1. GeSe2 in the amorphous state, one CO2 molecule, bottleneck geometry for a single cell: centre to nearest atom of the empty glass 2.62 Å, shortest guest–glass separation O···Se 2.85 Å: rev-vdW-DF2 on r2SCAN+rVV10 geometries (remark: not checked against measurements; a learned potential made the glass; the top is approximate, as no saddle converged) barrier to permeation (highest point of the easiest path through the glass, relative to the free gas) 0.16 eV, barrier to diffusion (highest point of the easiest path through the glass, relative to the lowest site) 0.50 eV
2. SiOCN glass (H atomic fraction 11%, model stoichiometry Si40O40N18C10H14), one CO molecule, at one cell's bottleneck, in a ring of 8 Si, 2 C, 1 N and 5 O atoms, centred 1.94 Å from the nearest atom of the undisturbed glass, closest contact C to H 2.32 Å: r2SCAN+rVV10 (remark: not checked against measurements; the glass is a bond-switching model; for the intact gas, which may also react with the glass) barrier to permeation (highest point of the easiest path through the glass, relative to the free gas) 0.97 eV, barrier to diffusion (highest point of the easiest path through the glass, relative to the lowest site) 1.35 eV, zero-point correction to the barrier to permeation 0.05 eV
3. Sc2O3 in the amorphous state, one He atom, at one cell's bottleneck, in a ring of 3 Sc and 3 O atoms, centred 1.82 Å from the nearest atom of the undisturbed glass, closest contact He to Sc 1.92 Å: r2SCAN+rVV10 (remark: not checked against measurements; a learned potential made the glass) barrier to permeation (highest point of the easiest path through the glass, relative to the free gas) 1.68 eV, barrier to diffusion (highest point of the easiest path through the glass, relative to the lowest site) 1.44 eV, zero-point correction to the barrier to permeation 0.10 eV
4. organosilicate glass (SiCOH) in porous form (methyl:Si = 2:3, cell formula Si27C18O45H54), one NO molecule, bottleneck geometry for a single cell: centre to nearest atom of the empty glass 2.87 Å, shortest guest–glass separation O···H 2.82 Å: r2SCAN on r2SCAN+rVV10 geometries (remark: not checked against measurements; the glass is a bond-switching model; the search can miss sites where the gas takes an electron or reacts; a lower path may be missing; the top is approximate, as no saddle converged) barrier to permeation (highest point of the easiest path through the glass, relative to the free gas) -0.05 eV, barrier to diffusion (highest point of the easiest path through the glass, relative to the lowest site) 0.03 eV
5. GeO2 in the amorphous state, one He atom, at one cell's bottleneck, in a ring of 7 Ge and 7 O atoms, centred 2.27 Å from the nearest atom of the undisturbed glass, closest contact He to O 2.55 Å: rev-vdW-DF2 on r2SCAN+rVV10 geometries (remark: not checked against measurements; a learned potential made the glass) barrier to permeation (highest point of the easiest path through the glass, relative to the free gas) 0.14 eV, barrier to diffusion (highest point of the easiest path through the glass, relative to the lowest site) 0.20 eV